{"compound": "MgZnAsBr", "space_group": "P-3m1", "system": "temperature: 900, bands: hse06, carriers: electrons, doping: 19", "method": "r²SCAN's bands fitted to HSE06's (with spin-orbit coupling)", "band gap of the bands used, in HSE06 with spin-orbit coupling [eV]": 1.42}
{"compound": "ordered GaSb0.5P0.5", "space_group": "I-42d", "system": "temperature: 600, carriers: electrons, doping: 19", "method": "r²SCAN's bands with HSE06's correction to the gap (with spin-orbit coupling)", "theoretical band gap with spin-orbit coupling [eV]": 1.52}
{"compound": "HgAs2", "space_group": "P63/mmc", "method": "optB86b-vdW", "density [g/cm³]": 7.38, "states at Fermi level [per eV per atom]": 0.11}
{"compound": "TaSbO4", "space_group": "P21/c", "method": "Meep, on r²SCAN with the gap of HSE06", "efficiency of a flat lens's zone at 365 nm [%]": 77}
{"compound": "Ag3NOF8", "space_group": "P4/n", "method": "r²SCAN+rVV10", "shear modulus [GPa]": 14, "Young's modulus [GPa]": 37}
{"compound": "BeGa2O4", "space_group": "R-3", "method": "DFT-r2SCAN", "formation energy [eV/atom]": -2.31}
{"compound": "Pr2MgNiO6", "space_group": "P63mc", "method": "DFT-r2SCAN", "volume [Å³/atom]": 11.4}
{"compound": "Ba3MgTe2S3", "space_group": "P63/m", "system": "(0001) surface", "method": "r²SCAN+rVV10", "remark": "perhaps lowered by a distortion", "surface energy [J/m2]": 0.45}
{"compound": "HfWC2", "space_group": "R-3m", "method": "DFT-r2SCAN", "root-mean-square Fermi velocity [10⁵ m/s]": 6.72, "plasma frequency along a [eV]": 5.50, "plasma frequency along b [eV]": 5.50, "plasma frequency along c [eV]": 4.64}
{"compound": "V2Mo2O11", "space_group": "C2", "method": "r²SCAN+U", "density [g/cm³]": 3.59}
{"compound": "Cs3AsTe3", "space_group": "P21/m", "method": "DFT-HSE06", "theoretical least direct gap [eV]": 1.42}
{"compound": "TlCuO", "space_group": "I-4m2", "system": "temperature: 600, bands: hse06, carriers: holes, doping: 19", "method": "r²SCAN's bands fitted to HSE06's (with spin-orbit coupling)", "band gap of the bands used, in HSE06 with spin-orbit coupling [eV]": 1.38}